First-principles data

Task: estimate the TASK on r2SCAN geometries result for InAs (F-43m) with a substitutional oxygen concentration of 1.1×10²¹ cm⁻³ (6.25% of the arsenic sublattice) (periodic array of neutral dopants, at the undoped r2SCAN+rVV10 lattice, no spin-orbit coupling) (remark: not checked against measurements; its carriers are neither clearly free nor bound).
Answer: shift of the valence band edge on doping (aligned at the host's cores) -0.133 eV, spectral weight kept by the valence band edge 85 % and share of the valence band edge on O 1.7 %

Task: estimate the LAK on r2SCAN geometries result for Zr-doped In<sub>2</sub>O<sub>3</sub> (Ia-3, 6.25% of In sites substituted, 1.9×10²¹ cm⁻³) (periodic array of neutral dopants, site beside 6 O, at the undoped r2SCAN lattice, site symmetry 2, no spin-orbit coupling) (remark: not checked against measurements; another form is close in energy, and other methods may prefer it).
Answer: shift of the valence band edge on doping (aligned at the host's cores) -0.105 eV, spectral weight kept by the valence band edge 90 %, share of the valence band edge on Zr 0.2 %, shift of the conduction band edge on doping (aligned at the host's cores) 0.124 eV, spectral weight kept by the conduction band edge 95 % and share of the conduction band edge on Zr 1.1 %

Task: estimate the TASK on r2SCAN geometries result for SiGe (F-43m) with P on 3.12% of the Ge sites (7.3×10²⁰ cm⁻³) (ordered alloy, periodic array of neutral dopants, at the undoped r2SCAN lattice, no spin-orbit coupling) (remark: not checked against measurements).
Answer: shift of the valence band edge on doping (aligned at the host's cores) -0.065 eV, spectral weight kept by the valence band edge 98 %, share of the valence band edge on P 1.2 %, shift of the conduction band edge on doping (aligned at the host's cores) -0.093 eV, spectral weight kept by the conduction band edge 96 % and share of the conduction band edge on P 4.2 %

Q: What does LAK on r2SCAN geometries give for F-43m SiGe containing 3.7×10²⁰ cm⁻³ of Sb_Ge defects (1.56% of Ge sites) (ordered alloy, periodic array of neutral dopants, at the undoped r2SCAN lattice, no spin-orbit coupling) (remark: not checked against measurements)?
A: The shift of the valence band edge on doping (aligned at the host's cores) is -0.023 eV, the spectral weight kept by the valence band edge is 100 %, the share of the valence band edge on Sb is 1.0 %, the shift of the conduction band edge on doping (aligned at the host's cores) is -0.035 eV, the spectral weight kept by the conduction band edge is 99 % and the share of the conduction band edge on Sb is 2.9 %.